K2ZrSnTe4(011) slab in P2/c
functional: r2SCAN+rVV10
surface energy: 0.38 J/m²

Ta3Co3GaSb2(101) slab in Imm2, NSP calculation
functional: r²SCAN
surface energy: 1.81 J/m²